Computed values

| Compound | Space group | System | Theory | Remark | εs | observed |
|---|---|---|---|---|---|---|
| BeMg3SeTe3 | Amm2 | - | PBEsol | - | 8 | - |
| cubic GaN | - | -2.4% uniaxial deformation along [110], cell otherwise fixed | PBEsol | - | 10 | unstrained GaN (zincblende, F-43m): static permittivity = 9.4 (300 K) |
| ordered Ga0.25Al0.75As | R3m | ε_biax = -2% in the (0001) plane | PBEsol | - | 12 | - |
| half-Heusler PbPtHf | - | - | PBEsol | doubtful | 24 | - |
| NaLiNb2Te4 | P-3m1 | - | PBEsol | doubtful | 18 | - |
| anatase HfO2 | I41/amd | - | PBEsol | - | 13 | HfO2 (phase not stated): static permittivity = 24 |
| AuRbSe | Cmcm | - | PBEsol | - | 9 | - |
| ZnYGaSe2Te2 | C2 | - | PBEsol | doubtful | 18 | - |
| U2Cs2O7 | C2/m | ε_biax = +2.25% in the (001) plane | PBEsol | - | 17 | - |
| BiBaPO6 | P312 | - | PBEsol | - | 13 | - |
| La2SrSe2F4 | I4/mmm | - | PBEsol | doubtful | 15 | - |
| CaNaP | F-43m | - | N12 | - | 11 | - |
| Mg3S2Te | P63mc | - | PBEsol | - | 8 | - |
| Sc2MgSiO6 | R-3 | - | PBEsol | - | 16 | - |
| CdHgMgS3 | P3m1 | - | PBEsol | doubtful | 12 | - |
| ScNaS2 | R-3m | -1.5% [11-20] uniaxial strain | PBEsol | - | 15 | - |
| UCs2O4 | I4/mmm | ε_biax = +0.75% in the (001) plane | r2SCAN+D3(BJ) | - | 12 | - |
| scheelite-type TcKO4 | I41/a | - | PBEsol | - | 6 | - |
| Ti2Al2BaO8 | P-3 | - | PBEsol | - | 8 | - |
| PbSb2O6 | P-31m | - | PBEsol | - | 16 | - |
| Cd3Be2SSe4 | Imm2 | - | PBEsol | - | 10 | - |
| SrKCO3F | P-6m2 | - | PBEsol | - | 13 | - |
| AlF3 | Pm-3m | - | PBEsol | - | 5 | AlF3 (R-3c): static permittivity = 6 |
| CsBH2F2 | P1 | - | PBEsol | - | 5 | - |
| CdUO4 | Cmmm | - | r²SCAN | - | 14 | - |
| NbHfSrLiO6 | F-43m | - | SOGGA11 | - | 125 | - |
| pyrite-type MgSe2 | - | - | PBEsol | - | 11 | - |
| SrH4O2Br2 | C2/m | - | PBEsol | - | 4 | - |
| NiLiO6I | P312 | - | PBEsol | doubtful | 13 | - |
| HfZnO3 | R-3 | - | PBEsol | - | 20 | - |
| TiO2 | Fd-3m | - | PBEsol | - | 7 | TiO2 (rutile, P42/mnm): static permittivity = 100 (static) |
| Cu2ZnBr2I2 | P1 | - | r²SCAN | - | 7 | - |